Simulation summary

Q: What does r²SCAN give for the (001) surface of Gd₂BiO₂ (gadolinium bismuth oxide) (No. 139)?
A: The electron work function is 5.3 eV.

Task: estimate the r²SCAN result for Hf₃TiIn₂C₂ (hafnium titanium indium carbide) (No. 156).
Answer: cell volume per atom 17 Å³/atom

Task: estimate the r2SCAN+rVV10 result for Cu₂BaGeSe₄ (No. 152).
Answer: cell volume per atom 25 Å³/atom

Q: What does GGA-PBEsol give for the (10-12) surface of AlTa₄C₃ MAX phase?
A: The surface energy γ is 2.6 J m-2.

Task: estimate the r²SCAN result for Y₂ScS₃ (yttrium scandium sulfide) (No. 164).
Answer: bulk modulus K 101 GPa

Task: estimate the r2SCAN+U+rVV10 result for perovskite CrMn₂SbO₆.
Answer: calculated direct band gap 2.57 eV and calculated SOC-corrected band gap 2.41 eV

Task: estimate the r²SCAN result for La3Ni2Sn3 (Cmcm).
Answer: cell volume per atom 25 Å³/atom

Q: What does HSE give for BaAu2GeSe4 (I222)?
A: The cell volume per atom is 29 Å³/atom.

Task: estimate the r²SCAN result for Pr₃Ni intermetallic (No. 62).
Answer: E_f -0.1 eV per atom

Q: What does r²SCAN give for the (11-2) surface of K₂Nb₃F₉ (potassium niobium fluoride) (No. 12)?
A: The surface energy γ is 0.2 J m-2.

Q: What does r²SCAN give for the (11-22) surface of ScRuAl (P-6m2)?
A: The surface energy γ is 1.4 J m-2.

Task: estimate the r²SCAN result for the (011) surface of V₅SiC₂ (No. 71).
Answer: surface energy γ 2.5 J m-2

Q: What does r²SCAN give for EuPd2Al3 (P6/mmm)?
A: The spin polarization of the current (negative for minority spin) is -32 %, the minimum directional plasma frequency is 3.42 eV, the largest principal value of the plasma frequency tensor is 4.55 eV, the ρλ is 16.1 10⁻¹⁶ Ω m², the minimum ρλ over the transport axes is 12.2 10⁻¹⁶ Ω m² and the highest ρλ among the transport axes is 19.0 10⁻¹⁶ Ω m².

Task: estimate the r²SCAN result for the (111) surface of Ta4NiAl (P4/nbm) (no spin).
Answer: surface energy γ 2.8 J m-2

Task: estimate the r²SCAN result for Nb₃SI₃Br₄ (No. 156).
Answer: electronic contribution to the dielectric constant from r2SCAN 7.53

Task: estimate the HSE result for Sr₃FeRhO₆ (strontium iron rhodium oxide) (No. 167).
Answer: calculated direct band gap 2.69 eV and calculated SOC-corrected band gap 2.64 eV

Q: What does r²SCAN give for the (010) surface of BeCd₇Cu₁₆Si₈S₃₂ (No. 8)?
A: The surface energy γ is 0.7 J m-2.

Task: estimate the G₀W₀@r2SCAN (with r2SCAN's spin-orbit coupling added) result for Rh₂BaGe₄S₆ (No. 61).
Answer: calculated lowest direct energy gap at the G0W0 level including spin–orbit interaction 2.11 eV and calculated G0W0+SOC direct–fundamental gap difference 0.00 eV

Task: estimate the r²SCAN result for Pb₇In₁₆TiO₄₀ (lead indium titanium oxide) (No. 42).
Answer: cell volume per atom 15 Å³/atom

Task: estimate the HSE result for BaZrAs₂O₈ (No. 12).
Answer: calculated direct band gap 5.74 eV and calculated SOC-corrected band gap 5.74 eV

Task: estimate the r²SCAN result for Zn₃Ga₂Se₆ (zinc gallium selenide) (No. 5).
Answer: theoretical density 5.16 g/cm³, energy relative to competing phases 14 meV per atom and cohesive energy 3.08 eV per atom

Q: What does r2SCAN+rVV10 give for Ba₄Al₃Si₅ (barium aluminum silicide) (No. 187)?
A: The elongation of the crystal's equilibrium form is 1.04, the Wulff shape flatness is 1, the mean specific surface energy of the Wulff polyhedron is 0.80 J m-2, the energy of formation for a particle 5 nanometres in size is -0.299 eV per atom and the sphericity Ψ of the equilibrium particle shape is 0.93.

Q: What does r²SCAN give for CoNiSi₂ (cobalt nickel silicide) (No. 11)?
A: The calculated E_gap is 0.0 eV.

Q: What does HSE give for hexagonal La₂O₃?
A: The calculated direct band gap is 5.40 eV, the theoretical density is 6.62 g/cm³ and the energy relative to competing phases is 19 meV per atom.
Measurements on La2O3 (P-3m1) find a density of 6.51 g/cm³ (hexagonal, X-ray). Measurements on La2O3 (C-form, Ia-3) find an optical gap of 5.6 eV (film, onset of strong absorption, UV absorption edge).